Calculated properties

crystal; symmetry; method; lattice parameter a [Å]; unit-cell edge length b [Å]; lattice parameter c [Å]; calculated density [g/cm^3]; average distance from each atom to its closest neighbor [Å]; cell angle beta (conventional cell) [°]
HfTiRuPtSb2; Cc; DFT-r2SCAN; 8.824; 8.822; 7.618; 10.51; 2.664; 125.3